compound & space group & system & theory & surface energy [J/m²] \\
\hline
Mg2Ga & I4/mcm & (110) surface & r2SCAN & 0.7 \\
TaON & Pnma & (001) surface & r2SCAN & 0.9 \\
monoclinic Ca4PbI4 & C2/m & (1 0 -1)-oriented surface & rev-vdW-DF2 & 0.2 \\
rhombohedral ThB2C & R-3m & (01-15)-oriented surface & r2SCAN+rVV10 & 2.2 \\